Computed values

Formula, Case, Functional, Remark, "Overall energy barrier (largest increase from any state to a subsequent one, including desorption) [eV]"
"Al2O3 (amorphous, F coverage 7.2 nm⁻²)", "etch step *AlF + *O + HF(g) + HF(g) → *AlF-F + *O-H + HF(g) (HF splitting its H-F bond over AlF and O, with a second HF as the proton's relay), at a site with one Al that starts bonded to F at 1.78, O at 1.80, O at 1.88, O at 1.88 and O at 1.88 Å, 1.11 nm² cell", r2SCAN+rVV10, "not checked against measurements; a better way to the gas may need less; a higher saddle may lie on the way; a lower path may exist; one patch of a glass that a learned potential made; one site of one small amorphous model; the surface is metastable, as it has a lower form", 1.12